First-principles data

formula  space group  theory  remark  transverse sound velocity vt of the polycrystalline aggregate [km s⁻¹]  Debye temperature (elastic) [K]
ordered LiAl₀.₅Ga₀.₅O₂  Pc, #7  SevenNet-l3i5 (machine-learned potential)  -  3.852  576.2
ordered Cs₀.₅Rb₀.₅AgF₃  I422, #97  PET-MAD-S 1.6 (machine-learned potential)  doubtful  2.007  261.5
ordered Cd₀.₇₅Zn₀.₂₅Te₀.₅S₀.₅  Cmm2, #35  PET-MAD-S 1.6+D3(BJ) (machine-learned potential)  -  1.794  198.1
Hf4TiCrC2N4  Amm2  PET-OMat-S (machine-learned potential)  -  3.763  552.7
Mg2SiGeO6  Cm  MACE-MPA-0 (machine-learned potential)  -  4.388  654.0
ordered Mg₀.₅Zn₀.₅Ga₁.₅Al₀.₅O₄  R3m, #160  SevenNet-l3i5+D3(BJ) (machine-learned potential)  -  3.836  586.5
LaMg₂In₉  P3̄m1, #164  PET-OMAD-S (machine-learned potential)  -  1.011  117.3
Ti₃Co₃SiGe₂  P6̄, #174  MACE-MPA-0 (machine-learned potential)  -  3.268  457.4
ordered Sr₀.₅Ca₁.₅HgSn  P4̄m2, #115  BLYP  -  2.036  213.2
ordered Sr₀.₅Ca₀.₅Fe₂As₂  Cmmm, #65  MACE-MPA-0 (machine-learned potential)  -  2.474  317.3
CdHg₂S₃  Cmc2₁, #36  Stillinger-Weber (force field)  -  2.086  237.4
Cd12S9TeSe2  P31m  Stillinger-Weber (force field)  -  2.684  299.1
AlGa₃Sb₃Bi  Pmm2, #25  PET-MAD-S 1.6 (machine-learned potential)  -  2.200  234.7
PbSbAsO₆  P312, #149  SevenNet-0 (machine-learned potential)  -  2.534  347.6
ordered GaP₀.₂As₀.₈  R3m, #160  GGA-PBEsol  -  2.973  349.6
CaZnCr₄S₈  F4̄3m, #216  PET-OMat-S (machine-learned potential)  -  2.371  295.8
Mg₂CdZn₃O₆  P31m, #157  r2SCAN+D3(BJ)-ATM  -  2.782  403.9
L10 AgPd  -  GGA-PBE  -  1.899  249.8
ordered Mg₀.₅Cd₀.₅Te₀.₇₅Se₀.₂₅  C2, #5  PET-OMat-S (machine-learned potential)  -  1.690  175.3
Cd₃Hg₃Se₂STe₃  Cm, #8  PET-OMat-S (machine-learned potential)  -  1.413  147.6
Mg3ZnSSeTe2  Pm  PET-OMat-S (machine-learned potential)  -  2.081  227.6
ordered Sc₀.₈In₀.₂N  Immm, #71  GGA-PBEsol  -  5.201  760.5
YScInN₃  Imm2, #44  GGA-PBE  -  3.961  555.4
Ba₂SrNb₃O₉  P3̄m1, #164  MACE-MPA-0 (machine-learned potential)  -  3.413  470.6